Task: estimate the r2SCAN+rVV10 result for the (1 1 0) surface plane of tetragonal In2GeSe in I-42d, no. 122 (outermost layer In, subsurface GeSe, from the bulk band edges).
Answer: ionization potential (IP) 5.04 eV

Task: estimate the r2SCAN+rVV10 with HSE06 band edges result for Zr on Bi's site in BiO(IO3) in Pca21 (in equilibrium with the phases into which the crystal would decompose).
Answer: formation energy ΔE_f with the Fermi level at the center of the bandgap 1.58 eV

Task: estimate the DFT (r2SCAN) result for trigonal MoVC in P3m1, no. 156.
Answer: minimum V–C interatomic distance 2.02 angstrom and minimum Mo–C interatomic distance 2.11 angstrom

Q: What does r2SCAN on a learned potential's paths give for vacancy-mediated F self-diffusion in rutile magnesium fluoride in P4_2/mnm, no. 136 (ion charge: -1, path: the easiest)?
A: The migration energy ΔE_m is 0.76 eV.

Task: estimate the hybrid DFT (HSE06) result for the (1 0 0) surface plane of tetragonal PZT 75/25 in I4mm, no. 107 (outermost layer a half-occupied layer of Pb4O4, subsurface Zr3TiO8, from the bulk band edges).
Answer: ionization potential (IP) 6.02 eV

Task: estimate the DFT (r2SCAN) result for a random alloy of Pt0.5Ni0.5Ge in Pnma.
Answer: mean atomic volume 14.9 Å³ per atom

Task: estimate the r2SCAN with HSE06 band edges result for Li incorporated on the Mg sublattice in ilmenite magnesium titanate.
Answer: zero-phonon transition energy for electron capture by the q = 0 defect 4.33 eV, Franck–Condon relaxation energy on electron trapping by the 0 charge state 1.23 eV, average phonon energy for electron capture in charge state 0 63 meV, lower bound on the Huang–Rhys factor S for electron capture in charge state 0 19.5, classical barrier for electron capture by multiphonon emission at a center of charge 0 1.97 eV and luminescence peak if a centre of charge 0 captures an electron radiatively 3.11 eV

Q: What does r2SCAN with HSE06 band edges give for Si on Ga's site in BaNdGaO4 in P212121 (in the growth that favours it most)?
A: The defect formation energy at the valence band maximum (q = +1) is -2.87 eV and the defect formation energy at the valence band maximum (q = -1) is 6.35 eV.